We ran harmonic transition-state theory on rev-vdW-DF2 on the decomposition of surface-bound CH3NH2 to surface-bound CH2NH2 and hydrogen adatom on Mo(111) (remark: this method missed its lab check on barriers) and found that its 200 °C forward rate constant, log10(k/s⁻¹) is 6.1, its 300 °C forward rate constant, log10(k/s⁻¹) is 7.2, its 400 °C forward rate constant, log10(k/s⁻¹) is 8.0, its base-10 logarithm of the per-site reverse rate constant in s⁻¹ at 300 °C and unit coverages is 4.3 and its log10 of the reactive sticking coefficient at 300 °C is 0.0.
When the reaction Ti(CH3CH(CH3)O)2(NH2)* → Ti(CH3CH(CH3)O)2(NH)* + H* on N/Ti-terminated TiN(100) is calculated with harmonic transition-state theory on optB88-vdW//rev-vdW-DF2 (remark: the same calculation in rev-vdW-DF2 missed its lab check on barriers), the 200 °C forward rate constant, log10(k/s⁻¹) is 4.5, the 300 °C forward rate constant, log10(k/s⁻¹) is 6.0, the 400 °C forward rate constant, log10(k/s⁻¹) is 7.1 and the base-10 logarithm of the per-site reverse rate constant in s⁻¹ at 300 °C and unit coverages is 7.7.
We ran harmonic transition-state theory on rev-vdW-DF2 on the surface reaction CH3C(C)CH3(ads) + O(ads) → CH3C(C)CH2(ads) + OH(ads) on Ru(0001) (remark: this method missed its lab check on barriers) and found that its log₁₀(k_1/s⁻¹), forward step, per site with θ = 1 for each adsorbed reactant, T = 200 °C is 0.1, its log₁₀(k_1/s⁻¹), forward step, per site with θ = 1 for each adsorbed reactant, T = 300 °C is 2.3, its log₁₀(k_1/s⁻¹), forward step, per site with θ = 1 for each adsorbed reactant, T = 400 °C is 3.9 and its base-10 logarithm of the per-site reverse rate constant in s⁻¹ at 300 °C and unit coverages is 6.0.
We ran harmonic transition-state theory on RPBE//rev-vdW-DF2 on the formation of RhO* and chd* from RhO(chd)* on the Rh(111) facet (chd: 1,3-cyclohexadiene) (remark: DFT didn't follow the whole path) and found that its 200 °C forward rate constant, log10(k/s⁻¹) is -0.9, its 300 °C forward rate constant, log10(k/s⁻¹) is 1.3, its 400 °C forward rate constant, log10(k/s⁻¹) is 2.8 and its base-10 logarithm of the per-site reverse rate constant in s⁻¹ at 300 °C and unit coverages is 7.9.